Calculated properties

HfO₂ (Pca2₁) doped with Si at 6.25% of the cation sublattice, in-plane cell vectors of the polar phase's (111) plane scaled by -1% biaxial strain, own orientation of lowest energy, one special quasi-random Hf₃₀Si₂O₆₄ cell by r²SCAN+rVV10 -> ECN of Si 4.8, average bond distance of Si to its bonded neighbors 1.751 Å, ECN of Hf 6.4, average bond distance of Hf to its bonded neighbors 2.111 Å, ECN of O 3.1, average bond distance of O to its bonded neighbors 2.068 Å